First-principles data

Calculations on Co2BeO4 (No. 186) with r2SCAN yield a magnetic moment per atom of 0.00 μB per atom. With HSE06+D3, we obtain for chalcopyrite AlCuSe2 (No. 122) a magnetic moment per atom of 0.00 μB per atom. With r2SCAN, we obtain for In12Mg11Y10O44 (No. 2) a magnetic moment per atom of 0.00 μB per atom. Calculations on a 1.5% tensile-strained Pd(100)/MgO/NiO/MgO stack with VASP (PBE+U) yield a WF of 3.32 eV, an ordering energy (ΔE_ord) of 71.1 meV and an ideal work of separation of 0.715 J m-2. Calculations on O_i in GdRb7O5 (No. 1) with r2SCAN yield a binding energy of a single interstitial O atom of 1.05 eV, a ΔV_rel(O_i) of 8.8 Å³ and a Δμ_tot of the cell upon incorporation of a single O atom of 0.00 μB. With r2SCAN, we obtain for Rb3NaW2O8 (P-3m1) an electronic contribution to the dielectric constant from r2SCAN of 2.60. Calculations on CuI doped with lithium (10^15.1 cm⁻³) and cadmium (10^15 cm⁻³) at a growth temperature of 350 °C and an anion share of 1 with VASP (PBEsol with hybrid band edges) yield a log10 of the hole concentration in cm⁻³ of 19.48, an acceptor ionization energy EA of 0.150 eV, a base-10 logarithm of the compensating charge per cubic centimeter of 17.88, a log₁₀ of the solubility C_sol in cm⁻³ of 21.44 and a dopant supersaturation of -0.631 eV. With r2SCAN, we obtain for the (001) surface of ZrIr4Pt2Al3 (P4/mmm) a vacuum work function of 4.91 eV. Calculations on the (110) surface of B2 ScMg (Pm-3m) with r2SCAN yield a vacuum work function of 3.86 eV. With r²SCAN+rVV10, we obtain for Al4Hf3S12 (C2/m) a theoretical Eg of 1.41 eV. In the lab, AlO2H (Pnma) shows a density of 3.4 g/cm³ (diaspore, specific gravity). Calculations on diaspore (AlO2H) with r²SCAN+rVV10 yield a density of 3.41 g/cc, an E_hull (compound itself excluded from the hull) of -23 meV per atom and a cohesive energy Ec of 5.49 eV/atom. Calculations on PuNi2Al (R-3m) with r2SCAN yield a formation energy from the elements of -0.29 eV/atom. Calculations on NbNaF6 (No. 148) with DD-r²SCANH with spin-orbit coupling yield a theoretical Eg of 11.99 eV. Calculations on Ba3BO3P (No. 194) with r2SCAN yield a magnetic moment per atom of 0.00 μB per atom. Calculations on Co4P6N12S (No. 217) with r2SCAN yield a largest atom-resolved magnetic moment of 2.39 μB, a magnetization of 0.00 T and an energetic preference for ferromagnetism over the lowest-lying alternative ordering of -28 meV per magnetic atom. Calculations on an IrLiB(100) slab (No. 70) with PBE yield a vacuum work function of 4.02 eV.